Calculated properties

r²SCAN, with faces that PET-OMat relaxed and DFT didn't predicts that BeAl2S4 (I-4) has a formation energy of a 5 nm particle, from slabs that a learned potential alone relaxed of -1.156 eV per atom. VASP (PBEsol with hybrid band edges) gives P-doped ZnTe (10^17.75 cm⁻³) grown at 1000 °C with an anion share of 0.2 a log10 of the holes per cm³ of 17.66, an acceptor level of 0.0447 eV and a supersaturation of -0.831 eV. r2SCAN gives NpO3 (No. 123) a largest atomic moment of 0.92 μB, a magnetisation of 0.00 T and a lead of parallel spins over the best other order of -11.2 meV per magnetic atom. r2SCAN gives MgZn2-type Ag2K a density of 5.86 g/cm³, an energy above competing phases of 14 meV/atom, a cohesive energy of 2.18 eV/atom and a states at Fermi level of 0.25 per eV per atom. r2SCAN gives N2OTaY (No. 9) a formation energy of -2.21 eV per atom. PBE predicts that the (0001) surface plane of Ni3Sr2 (No. 164) (no spin) has a surface energy of 0.33 J/m². PBE predicts that the (0 1 0) surface plane of CuTe3Zn2 (No. 36) has a work function of 5.35 eV. r2SCAN gives Sr2NiNbO6 (R-3) (remark: the magnetic order is undecided) a largest atomic moment of 1.00 μB, a magnetisation of 0.00 T, a size of the spin polarisation at Fermi level of 0.0 % and a lead of parallel spins over the best other order of -2 meV per magnetic atom.